SnZrMoS6 (P3m1) was studied in r²SCAN+rVV10, where its unit-cell edge length a equals 3.541 angstrom, its c equals 17.54 angstrom, its theoretical density equals 4.344 g cm⁻³ and its avg. NN distance r_NN equals 2.517 angstrom.